{"formula": "Hf3ZrS2Se4Te2", "sg": "Cm, monoclinic", "xc": "rVV10", "formation energy [eV per atom]": -1.25}
{"formula": "Ag2ZnSiSe2S2", "sg": "C2, monoclinic", "xc": "hybrid DFT (HSE06)", "formation energy [eV per atom]": -0.56}
{"formula": "ordered SnS0.25Se1.75", "sg": "P3m1, trigonal", "xc": "DFT (LDA)", "remark": "doubtful: it includes the strain energy of another functional's geometry", "formation energy [eV per atom]": -0.33}
{"formula": "Hg2Ag3", "sg": "C2/m", "xc": "rVV10", "remark": "doubtful: it includes the strain energy of another functional's geometry", "formation energy [eV per atom]": 0.09}